FeCoNi2B2 (space group Fmm2); MACE-MPA-0 (machine-learned potential); ΔEf -0.26 eV per atom
ordered W0.5Mo0.5O3 (space group Pmm2); PBEsol; ΔEf -2.10 eV per atom
Ga8P2As3Sb3 (space group P3m1); r2SCAN (remark: doubtful: it includes the strain energy of another functional's geometry); ΔEf -0.32 eV per atom
ordered Ga0.6Al0.4P (space group R3m); PBE; ΔEf -0.50 eV per atom
Sc3AlO6 (space group Cm); SevenNet-0 (machine-learned potential); ΔEf -3.35 eV per atom
CSi5 (space group Imm2); MACE-MPA-0 (machine-learned potential) (remark: doubtful: it relaxed to a cell whose proportions differ from the given one's by over 8%); ΔEf 0.17 eV per atom
Ag2Mg2CO (space group R3m); PBE; ΔEf -0.03 eV per atom
Fe8Co7Ni (space group P4/mmm); PBE; ΔEf -0.04 eV per atom
MgCo3O4 (space group Amm2); PBEsol (remark: not the ground state); ΔEf -1.11 eV per atom
BaZrSn2O7 (space group Imma); SevenNet-l3i5+D3(BJ) (machine-learned potential); ΔEf -2.35 eV per atom
SnGe4Si (space group P21); MACE-MPA-0 (machine-learned potential); ΔEf 0.03 eV per atom
FePb2 (space group P42/mnm); r2SCAN (remark: doubtful: it includes the strain energy of another functional's geometry); ΔEf 0.47 eV per atom